DFT results

r²SCAN on r²SCAN+rVV10 geometries predicts that a C atom (in C2H6Si; bonded to 3 H and Si) of reacted SiMe3Cl (split into C2H6Si (on Ta), CH3 (on Ta) and Cl (on Ta)) on bare θ-TaN(0001), ending in Ta (coverage 1.12 per nm²) (remark: the surface is metastable, as it has a lower form; other products may be lower) has a Bader charge on C in the ground state of -0.75 e, a Bader charge on C in the core-hole state, including the charge of the hole of -1.36 e and a ΔN_Bader of the adsorbate (core-hole state minus ground state, overestimates charge transfer) of 0.75.
r²SCAN on r²SCAN+rVV10 geometries predicts that a C atom (bonded to H, 2 C and Ir; C-C 1.45 to 1.53 Å, C-Ir 2.17 Å) of intact adsorbed (1,3-cyclohexadiene)(methylcyclopentadienyl)iridium on 0.25 ML O(fcc)/Ir(111)-(2×2) (coverage 0.98 per nm²) (remark: partly dissociated, with a bond stretched by over 18%; a bond of the surface opens) has a Bader charge on C in the ground state of -0.10 e, a Bader charge on C in the core-hole state, including the charge of the hole of -1.07 e and a ΔN_Bader of the adsorbate (core-hole state minus ground state, overestimates charge transfer) of 0.87.
r²SCAN on r²SCAN+rVV10 geometries gives a C atom (bonded to O and S, and to N of the surface) of intact adsorbed COS on bare TiN(100) (coverage 0.86 per nm²) a Bader charge on C in the ground state of 1.00 e, a Bader charge on C in the core-hole state, including the charge of the hole of -0.17 e and a ΔN_Bader of the adsorbate (core-hole state minus ground state, overestimates charge transfer) of 1.45.
r²SCAN on r²SCAN+rVV10 geometries gives a C atom (in C3H8O3V; bonded to 3 H and C; one of 2 alike) of the adsorbed product of the step O-VO(OiPr)2* + H2O → O-VO(OH)(OiPr)* + iPrOH (earlier: VO(OiPr)3 binds at O-H and loses OiPr as iPrOH) on low-cristobalite SiO2 (101) facet terminated by single silanols at 4.9/nm² (coverage 0.61 per nm²) (remark: the product may have lower forms) a Bader charge on C in the ground state of -0.02 e, a Bader charge on C in the core-hole state, including the charge of the hole of -1.12 e, a ΔN_Bader of the adsorbate (core-hole state minus ground state, overestimates charge transfer) of 0.08 and an initial-state C 1s CLS range over like atoms (max − min) of 0.11 eV.
r²SCAN on r²SCAN+rVV10 geometries gives a C atom (bonded to H and 2 O, and to N of the surface) of intact adsorbed HCOOH on beta-Si3N4 (0001) (clean surface) (coverage 0.67 per nm²) (remark: the surface is metastable, as it has a lower form; at best metastable, as a reacted form is lower) a Bader charge on C in the ground state of 1.56 e, a Bader charge on C in the core-hole state, including the charge of the hole of 0.35 e and a ΔN_Bader of the adsorbate (core-hole state minus ground state, overestimates charge transfer) of 0.66.
r²SCAN on r²SCAN+rVV10 geometries gives a C atom (bonded to 2 H, N and C) of intact adsorbed (3-aminopropyl)triethoxysilane on amorphous Al2O3 surface with OH at an areal density of 7.2 nm⁻² (coverage 0.45 per nm²) (remark: one small patch, and a learned potential made the glass; the surface is metastable, as it has a lower form) a Bader charge on C in the ground state of 0.28 e, a Bader charge on C in the core-hole state, including the charge of the hole of -0.77 e and a ΔN_Bader of the adsorbate (core-hole state minus ground state, overestimates charge transfer) of 0.10.
r²SCAN on r²SCAN+rVV10 geometries gives a C atom (bonded to H, O and 2 C; one of 4 alike) of intact adsorbed Hf(OiPr)4 on bare Mo(110) (coverage 0.65 per nm²) a Bader charge on C in the ground state of 0.48 e, a Bader charge on C in the core-hole state, including the charge of the hole of -0.56 e, a ΔN_Bader of the adsorbate (core-hole state minus ground state, overestimates charge transfer) of 0.55 and an initial-state C 1s CLS range over like atoms (max − min) of 0.34 eV.
r²SCAN on r²SCAN+rVV10 geometries predicts that a C atom (bonded to 2 H and C) of intact adsorbed C2H4 on fluorinated (001) surface of monoclinic HfO2 with a bridging F coverage of 7.6 nm⁻² (coverage 0.95 per nm²) (remark: one of several forms of this termination; the surface is metastable, as it has a lower form) has a Bader charge on C in the ground state of -0.27 e, a Bader charge on C in the core-hole state, including the charge of the hole of -1.24 e and a ΔN_Bader of the adsorbate (core-hole state minus ground state, overestimates charge transfer) of 0.16.
r²SCAN on r²SCAN+rVV10 geometries gives a C atom (bonded to O and 2 C; one of 2 alike) of intact adsorbed acetylacetone (enol) on bare zinc-blende ZnS(110) (coverage 0.82 per nm²) (remark: less sure, as electrons probably drifted into a level that the hole pulls down) a Bader charge on C in the core-hole state, including the charge of the hole of -0.34 e and a ΔN_Bader of the adsorbate (core-hole state minus ground state, overestimates charge transfer) of 0.42.
r²SCAN gives one carbon atom introduced into the amorphous TaN structure (in one cell, at the most stable site, with nearby atoms Ta 2.09, Ta 2.16, Ta 2.20, Ta 2.22, Ta 2.31, Ta 2.40 Å away) (remark: a most stable site has a host atom moved to another place, and a lower one may have been missed; a learned potential made the glass) a C net atomic charge (Bader partitioning) of -1.90 e, an estimated carbon partial volume v_C of 5.0 Å^3 and a displacement of the most displaced host atom (N) of 2.95 Å.
r²SCAN gives the bound vacancy–carbon pair in elemental silver [Fm-3m] (C next to 6 Ag) a partial charge on carbon from Bader analysis of -0.69 e and a Bader atomic volume of carbon of 9.3 Å^3.
r²SCAN on r²SCAN+rVV10 geometries predicts that a C atom (in CH4AlO; bonded to 3 H and Al) of the adsorbed product of the step O-AlMe2* + H2O → O-AlMe(OH)* + CH4 (earlier: AlMe3 monomer binds at O-H and loses Me as CH4) on hydroxylated (0001) surface of hexagonal La2O3 with 10.0 OH groups per nm² (coverage 0.83 per nm²) (remark: one of several forms of this termination; the surface is metastable, as it has a lower form; the product may have lower forms; a little less sure, as it converged slowly) has a Bader charge on C in the core-hole state, including the charge of the hole of -1.35 e and a ΔN_Bader of the adsorbate (core-hole state minus ground state, overestimates charge transfer) of 0.12.
r²SCAN on r²SCAN+rVV10 geometries gives a C atom (bonded to H and 2 C; one of 5 alike) of intact adsorbed aniline on bare β-Ga2O3(010) (coverage 0.73 per nm²) (remark: the surface is metastable, as it has a lower form) a Bader charge on C in the ground state of 0.01 e, a Bader charge on C in the core-hole state, including the charge of the hole of -1.22 e, a ΔN_Bader of the adsorbate (core-hole state minus ground state, overestimates charge transfer) of 0.19 and an initial-state C 1s CLS range over like atoms (max − min) of 0.29 eV.
r²SCAN on r²SCAN+rVV10 geometries predicts that a C atom (in CH4InO; bonded to 3 H and In) of the adsorbed product of the step O-InMe2* + H2O → O-InMe(OH)* + CH4 (earlier: InMe3 binds at O-H and loses Me as CH4) on hydroxylated (111) surface of bixbyite-type In2O3 with a bridging OH coverage of 3.4 nm⁻² (coverage 0.56 per nm²) (remark: the product may have lower forms) has a Bader charge on C in the ground state of -0.36 e, a Bader charge on C in the core-hole state, including the charge of the hole of -1.19 e and a ΔN_Bader of the adsorbate (core-hole state minus ground state, overestimates charge transfer) of 0.20.
r²SCAN on r²SCAN+rVV10 geometries gives a C atom (in C4H10AlO; bonded to 3 H and C; one of 2 alike) of the adsorbed product of the step O-H* + AlMe2(OiPr) → O-AlMe(OiPr)* + CH4 on Ge(100)-2×1 surface saturated with H–Ge–Ge–OH dimers, all oriented the same way within a row (coverage 0.78 per nm²) (remark: the product may have lower forms) a Bader charge on C in the ground state of 0.16 e, a Bader charge on C in the core-hole state, including the charge of the hole of -1.07 e and a ΔN_Bader of the adsorbate (core-hole state minus ground state, overestimates charge transfer) of 0.08.
r²SCAN on r²SCAN+rVV10 geometries predicts that a C atom (in C8H25HfN4; bonded to 3 H and N; one of 8 alike) of reacted Hf(NMe2)4 (split into C6H18HfN3 (on O) and C2H7N (with H from the slab, with no bond to the surface)) on GaN(10-10), with one OH on each top Ga and one H on each top N (coverage 1.01 per nm²) (remark: other products may be lower) has a Bader charge on C in the ground state of 0.38 e, a Bader charge on C in the core-hole state, including the charge of the hole of -0.74 e, a ΔN_Bader of the adsorbate (core-hole state minus ground state, overestimates charge transfer) of 0.13 and an initial-state C 1s CLS range over like atoms (max − min) of 0.88 eV.